DFT results

r2SCAN+rVV10 predicts that orthorhombic CsMn2SbBr2 (#16) has a ΔEf of -1.0 eV atom⁻¹. r2SCAN gives orthorhombic VCrGe2 (#62) (spin polarisation off) a computed band gap of 0.0 eV. r2SCAN gives ZnGeSiO5 (Pc) a ΔEf of -2.2 eV atom⁻¹. r2SCAN+rVV10 predicts that cubic Sn3GeTe4 (#217) has a mass density of 6.42 g/cm3, an energy relative to competing phases of 23 meV per atom and a cohesive energy of the solid of 3.27 eV atom⁻¹. r2SCAN+rVV10 gives tetragonal MgGa2SiAs4 (#111) a computed band gap of 0.8 eV. r2SCAN+U gives triclinic BaNi2Cl6 (#2) a mass density of 3.22 g/cm3 and an energy relative to competing phases of 44 meV per atom. r2SCAN gives orthorhombic PdHf2O6 (#29) a volume of 11 Å³/atom. r2SCAN gives tetragonal ZnHfMoO6 (#113) a volume of 12 Å³/atom. r2SCAN predicts that hexagonal Y4CoSi2 (#174) has a volume of 23 Å³/atom. r2SCAN gives rhombohedral TaNi4CuZn4 (#166) a volume of 12 Å³/atom. r2SCAN predicts that Pd7Pt6Cu19 (R-3m) has a mass density of 12.33 g/cm3, an energy relative to competing phases of 32 meV per atom, a cohesive energy of the solid of 4.39 eV atom⁻¹ and a DOS at EF of 0.46 per eV per atom. r2SCAN predicts that orthorhombic TiW3Si2 (#31) has a ΔEf of -0.3 eV atom⁻¹.